Calculated properties

Compound	Space group	Theory	Theoretical energy gap [eV]	measured
La2Ga2Te	P63/mmc	r2SCAN+rVV10	0.00	-
Al2S3 (aluminum sulfide)	R-3c	hybrid DFT (HSE06)	3.38	Al2S3 (wurtzite): band gap = 4.1 eV (298 K)
PbFCl-type CaHCl	P4/nmm	hybrid DFT (HSE06)	4.94	-
γ-Si3N4	Fd-3m	hybrid DFT (HSE06)	4.79	band gap = 4.8 eV (c (cubic))